Calculated properties

amorphous Si0.66Ca0.34O1.09N0.38; r²SCAN+rVV10 (remark: a learned potential made the glass); gravimetric density 2.829 g cm⁻³; Young's modulus (Y) 92.9 GPa; mean number of nearest neighbours around a cation 4.76; mean bond distance 2.013 angstrom; formation energy per atom (E_form) -2.62 eV/atom
amorphous Se49S32Ge19; r²SCAN+rVV10 (remark: a learned potential made the glass); gravimetric density 3.523 g cm⁻³; Young's modulus (Y) 11.9 GPa; mean coordination number 2.38; mean bond distance 2.296 angstrom; formation energy per atom (E_form) -0.0996 eV/atom
amorphous Ti57Fe30Ta13; DFT-r2SCAN (remark: a learned potential made the glass); gravimetric density 7.314 g cm⁻³; mean coordination number 12.6; mean bond distance 2.820 angstrom; formation energy per atom (E_form) 0.0665 eV/atom
amorphous Al2O3-HfO2-La2O3 (31.9 mol% HfO2 and 13.4 mol% La2O3, balance Al2O3); r²SCAN+rVV10 (remark: a learned potential made the glass); gravimetric density 5.251 g cm⁻³; Young's modulus (Y) 133 GPa; mean number of nearest neighbours around a cation 5.37; mean bond distance 2.036 angstrom; formation energy per atom (E_form) -3.43 eV/atom
amorphous Se50Si31Te19; r²SCAN+rVV10 (remark: a learned potential made the glass); gravimetric density 3.631 g cm⁻³; Young's modulus (Y) 12.8 GPa; mean coordination number 2.63; mean bond distance 2.364 angstrom; formation energy per atom (E_form) -0.282 eV/atom
amorphous Ge0.3S0.7; r²SCAN+rVV10 (remark: a learned potential made the glass); gravimetric density 2.528 g cm⁻³; Young's modulus (Y) 13.1 GPa; mean coordination number 2.60; mean bond distance 2.222 angstrom; formation energy per atom (E_form) -0.255 eV/atom